First-principles data

We ran GGA-PBE on a neutral Zn antisite on the Ti site in TiZn2O4 (P4122, tetragonal) (relative to the pure elements, supercell of 28 atoms) and found that its energy of formation is 8.02 eV.